| Formula | Symmetry | Method | Remark | Energy of mixing from NbRh and NbCo in the P2/m structure [meV/atom] |
|---|---|---|---|---|
| Co5 Nb6 Rh1 | C2/m | MACE-MPA-0 (machine-learned potential) | doubtful: the cell and its end members may not have kept one structure | 8.868 |